Computed values

With r2SCAN meta-GGA, we obtain for titanium(IV) oxide-II (Pbcn, no. 60) a magnitude of C$_Q$(O) of 1.83 MHz and a highest zero-field quadrupole resonance frequency of the O nuclei of 0.521 MHz.
With r2SCAN meta-GGA, we obtain for Ca2MnPd7P3 (I-4m2) a magnitude of C$_Q$(Mn) of 3.37 MHz and a highest zero-field quadrupole resonance frequency of the Mn nuclei of 1.01 MHz.
Calculations on CaEuPBr (R3m) with r²SCAN+rVV10 yield a magnitude of C$_Q$(Eu) of 133 MHz, a highest zero-field quadrupole resonance frequency of the Eu nuclei of 39.9 MHz, a P-site V$_{zz}$ of 1.44 ×10²¹ V/m², a P-site field-gradient asymmetry parameter of 0.00, a Br-site V$_{zz}$ of -1.95 ×10²¹ V/m² and a Br-site field-gradient asymmetry parameter of 0.00.
Calculations on Ba2Sr2Pd3 (C2/m) with r2SCAN meta-GGA yield a magnitude of C$_Q$(Sr) of 44.3 MHz and a highest zero-field quadrupole resonance frequency of the Sr nuclei of 6.92 MHz.
With r2SCAN meta-GGA, we obtain for tetragonal Ni$_4$GdAs$_2$ (P4$_2$/mnm, no. 136) a magnitude of C$_Q$(Ni) of 7.07 MHz, a highest zero-field quadrupole resonance frequency of the Ni nuclei of 3.54 MHz, an As-site V$_{zz}$ of 7.41 ×10²¹ V/m², an As-site field-gradient asymmetry parameter of 0.82, a magnitude of C$_Q$(As) of 55.7 MHz and a highest zero-field quadrupole resonance frequency of the As nuclei of 30.8 MHz.
With r2SCAN meta-GGA, we obtain for orthorhombic Sn$_2$Al$_2$Sr$_2$Ba (Immm, no. 71) a magnitude of C$_Q$(Sr) of 1.17 MHz, a highest zero-field quadrupole resonance frequency of the Sr nuclei of 0.184 MHz, an Al-site V$_{zz}$ of -1.18 ×10²¹ V/m², an Al-site field-gradient asymmetry parameter of 0.05, a magnitude of C$_Q$(Al) of 4.18 MHz and a highest zero-field quadrupole resonance frequency of the Al nuclei of 1.25 MHz.
With r²SCAN+rVV10, we obtain for K2ZnGeS4 (No. 82) a magnitude of C$_Q$(Ge) of 17.5 MHz, a highest zero-field quadrupole resonance frequency of the Ge nuclei of 2.92 MHz, a S-site V$_{zz}$ of 14.4 ×10²¹ V/m², a S-site field-gradient asymmetry parameter of 0.30, a magnitude of C$_Q$(S) of 24.2 MHz and a highest zero-field quadrupole resonance frequency of the S nuclei of 12.3 MHz.
With r2SCAN meta-GGA, we obtain for tetragonal Al$_3$GaAg$_4$Ca$_2$ (P-4m2, no. 115) a magnitude of C$_Q$(Ga) of 8.40 MHz and a highest zero-field quadrupole resonance frequency of the Ga nuclei of 4.20 MHz.